DFT results

Cr1 Fe1 O3 (space group R3c), temperature: 300
functional: DFT-HSE06
4-phonon scattering normalised by total scattering for heat-transporting modes at 300 K (phonon Boltzmann equation, HSE06 hybrid DFT): 3.7 %
phonon mean free path at 50% cumulative lattice thermal conductivity at 300 K (BTE, HSE06): 93.8 nm